First-principles data

- ZnAlAsSe in R3m: Boltzmann equation in r2SCAN+rVV10 share of the lattice thermal conductivity that is tunnelling between modes at 300 K by the Boltzmann equation in r2SCAN 0.31 %, ratio of the best direction's lattice thermal conductivity to the worst's at 300 K by the Boltzmann equation in r2SCAN 1.21, lattice thermal conductivity in its worst direction at 300 K by the Boltzmann equation in r2SCAN 16.88 W/(m K), mean width of the phonons, as a share of their frequency, at 300 K by the Boltzmann equation in r2SCAN 0.64 %, mean lattice thermal conductivity in r2SCAN with dispersion forces at 300 K 19.2 W/(m K)